Computed values

monoclinic ZrO2 (space group P2_1/c), La incorporated on the Zr sublattice, charge +1, spin 1, about C1 symmetry, nucleus: O with 3 Zr at 2.09 to 2.28 Å and 1 O at 2.29 Å, 2.29 Å from the atom with the most spin by r²SCAN on HSE06 geometries (remark: a lower, rearranged state exists) => ¹⁷O quadrupole coupling constant -6.78 MHz, spin-up minus spin-down electron count in the atom's Voronoi cell 0.418 electrons
alpha-Al2O3 (space group R-3c), C incorporated on the O sublattice adjacent to N incorporated on the O sublattice, charge 0, spin 1/2, about C1 symmetry, nucleus: O with 4 Al at 1.83 to 1.97 Å, 2.55 Å from the atom with the most spin by r²SCAN on HSE06 geometries => ¹⁷O quadrupole coupling constant 2.84 MHz, spin-up minus spin-down electron count in the atom's Voronoi cell 0.040 electrons